DFT results

We ran PBEsol + transition-state theory with r2SCAN vibrations on hafnium monosilicide (Pnma, No. 62) (off-stoichiometric, +0.2 at.% Si) (remark: the same calculation in r2SCAN missed its lab check on diffusion in compounds; a lower path may exist) and found that its activation energy for net-transport (not tracer) diffusion of Hf along the a axis at 300 °C is 4.59 eV, its lg D of Hf parallel to a at 100 °C, mass-transport diffusivity rather than tracer diffusivity, D in cm² s⁻¹ is -65.6, its lg D of Hf parallel to a at 300 °C, mass-transport diffusivity rather than tracer diffusivity, D in cm² s⁻¹ is -44.2 and its lg D of Hf parallel to a at 400 °C, mass-transport diffusivity rather than tracer diffusivity, D in cm² s⁻¹ is -38.1.